Simulation summary

Compound; Space group; Case; Functional; Remark; Result
L10 FePd; P4/mmm; no spin; DFT (PBEsol); -; N(E) within ~0.4 eV of EF 2.188 states/eV per atom
CaMgS₂; R3̄m; -; DFT (PBE); "doubtful; without LO-TO splitting"; highest-frequency Γ mode without LO–TO splitting 366 cm^-1